First-principles data

| compound | space group | case | theory | result |
|---|---|---|---|---|
| lone Ca adatom on a suspended h-BN sheet, one layer thick, with a tetravacancy of one N and its three neighbours, its 6 edge atoms each saturated with one H | - | at the relaxed adatom position | r2SCAN+rVV10 | Bader effective charge of Ca, positive for electron loss 0.19 e; Hirshfeld magnetic moment of Ca 0.03 μB; total magnetization 0.0 μB; shortest Ca–N interatomic distance 2.67 Å |
| TiN | #225 | Ca substitutional on Ti | DFT-r2SCAN | QTAIM atomic charge q(Ca) 1.30 e; atomic magnetic moment of calcium 0 μB; Ω<sub>rel</sub> 6.9 Å3; d<sub>min</sub>(Ca-N) 2.23 Å |
| Ru<sub>2</sub>Al<sub>3</sub> | #139 | Ca substitutional on Ru | DFT-r2SCAN | QTAIM atomic charge q(Ca) 1.08 e; atomic magnetic moment of calcium 0.06 μB; Ω<sub>rel</sub> 14.6 Å3; d<sub>min</sub>(Ca-Ru) 2.73 Å; d<sub>min</sub>(Ca-Al) 2.76 Å |
| Os | #194 | Ca substituting for Os at the I2 intrinsic stacking fault on (0001) | DFT-r2SCAN | Bader charge of Ca at the site nearest the fault plane 1.19 e; nearest-neighbour distance of Ca at the site closest to the fault plane 2.806 Å; Q<sub>Bader</sub>(Ca), far from the fault 1.15 e; nearest-neighbor distance of Ca far from the fault 2.765 Å; relaxation volume far from the fault 6.8 Å3 |